DFT results

compound & symmetry & system & method & volume [Å³ per atom] \\
\hline
Co$_{0.5}$Ru$_{0.5}$Ga & Pm-3m & statistically disordered mixed crystal & r²SCAN & 12.7 \\